orthorhombic VMoN$_{2}$ in Pnnm, #58, on the lattice of NbMoN2; optB88-vdW; average DOS within approximately ±0.2 eV of the Fermi level: 0.564 states/eV per atom
orthorhombic MgLiTe$_{2}$ in Amm2, #38; WC; average DOS within approximately ±0.2 eV of the Fermi level: 0.433 states/eV per atom; mean Fermi velocity ⟨v$_{F}$⟩: 6.402 10⁵ m/s